Computed values

crystal	symmetry	theory	calculated E_gap [eV]
V4MnRu5	P4/mmm	r2SCAN meta-GGA	0.0